Q: What does rev-vdW-DF2 on r²SCAN+rVV10 geometries give for the reaction Si-O + H2S → Si-SH + H-O of one molecule with one Si-O bond in fluorine-doped silicate glass (SiOF) with 7 at% F (Si₃₆F₈O₆₈ supercell) (at one 1.63 Å bond picked for a low transition state, with the attacked Si bonded to 4 O, and the leaving O to 2 Si at an angle of 132° to the bond) (remark: barely checked against measurements; the glass is a bond-switching model; probably about 0.2 eV too low, to judge by coupled cluster on molecules; the highest of 2 saddles)?
A: The TS energy (relative to the isolated molecule and bare glass) is 1.20 eV and the barrier to reaction from the molecule's energetically most favourable state beside the bond is 1.63 eV.

Task: estimate the rev-vdW-DF2 result for Al(C₂H₅)₃* → Al(C₂H₅)₂* + C₂H₅* on Al/Ir-terminated IrAl(110) with 15.6 Ir/nm² preadsorbed (1.02 nm² cell) (remark: this method missed its lab check on clean surfaces' barriers; no saddle, as the path falls straight to the products).
Answer: maximum energy along the proposed reaction path, relative to the gas-phase reactant -3.18 eV

Q: What does collision-limit rate theory on CCSD(T)//ωB97X-D3(BJ) give for the vapor-phase conversion of CuI and BCl₃ into CuCl and BCl₂I by exchange of ligands (remark: not checked against measurements; no saddle was found, and the real rate may be far lower)?
A: The log10 of an upper limit on the rate constant (cm³ molecule⁻¹ s⁻¹) at 100 °C in the high-pressure limit is -18.2, the log10 of an upper limit on the rate constant (cm³ molecule⁻¹ s⁻¹) at 200 °C in the high-pressure limit is -16.2, the log10 of an upper limit on the rate constant (cm³ molecule⁻¹ s⁻¹) at 300 °C in the high-pressure limit is -14.9 and the log10 of an upper limit on the rate constant (cm³ molecule⁻¹ s⁻¹) at 400 °C in the high-pressure limit is -14.0.

Q: What does rev-vdW-DF2 give for a 6-atom Ni cluster on α-cristobalite SiO2(101) with 2.4 OSiMe3 and 2.4 OH per nm² (unreacted with the surface) (remark: the same calculation in r2SCAN+rVV10 missed its lab check; may include a change of the surface itself; an atom lies within the surface; rests on an intact structure that is metastable against reacting with the surface; the flat form may be barely stable, or a saddle; the flat form isn't level)?
A: The flat-lying to heaped or upright conversion energy is -1.11 eV.